Calculated properties

DFT (PBEsol) predicts that a thin (111)-oriented layer of CoSi2 (approx. thickness 9 Å, Fe instead of the outermost Si) (remark: doubtful) has a height between the outermost atoms of 7.427 Å.

PBE+D3(BJ) gives CaBiS2F in P4/nmm, #129 a volume of 21.2 Å³ per atom.

As measured, the (110) surface of InP (F-43m) has a surface energy of 0.86 J/m² ((110) face, fracture surface energy). PET-OMat-S (machine-learned potential) gives the (110) surface of zinc-blende InP in F-43m (8.3 Å film) a surface energy of 0.57 J/m².

DFT-LDA predicts that RuIrCo (11-20) in P3m1, #156 (film thickness 6.6 Å) has a mean distance to the nearest neighbour of 2.438 Å, a distance between the film's outermost nuclei of 5.070 Å and a shortest distance between two atoms of 2.355 Å.

PBEsol+D3(BJ) predicts that rock-salt CaTe (001) in Fm-3m, #225 (film thickness 18.9 Å) (remark: doubtful: it includes the strain energy of another functional's geometry) has a surface energy of 0.62 J/m².

MACE-MPA-0 (machine-learned potential) gives Sc2Ta2GaAs in F222, #22 a volume of 17.9 Å³ per atom.

DFT (PBEsol) predicts that neutral antisite Bi on the Sb sublattice in In3SbBi2 in P3m1, #156 (24-site supercell, all Δμ = 0 relative to the elemental phases) has a defect formation energy of 0.24 eV.

PBE0@PBE gives MgCN2 in C2/m a calculated band gap of 5.80 eV.

DFT (PBEsol) predicts that a neutral missing Ge atom (site 2 of 2) in GeSi2N4 in Pm, #6 (28-atom simulation cell) has a mean outward shift of the defect site's first shell of neighbours of 0.042 Å and a largest shift of a host atom of 0.110 Å.

MS2 predicts that As substituting for S (site 1 of 4) in ordered Cd0.4Zn0.6S0.8Se0.2 in R3m, #160 (doped with 25% arsenic) (remark: doubtful) has a net spin moment of the cell of 0.306 μB and a largest spin moment on one atom of 0.137 μB.

DFT (PBEsol) predicts that Na5LiCl4Br2 in C2, #5 (remark: doubtful) has a hole mass (harmonic mean over directions) of 1.618 m_e.

DFT (r2SCAN) predicts that a thin (0001)-oriented layer of Ag (approx. thickness 7 Å, Au instead of the outermost Ag) has a work function of 4.92 eV.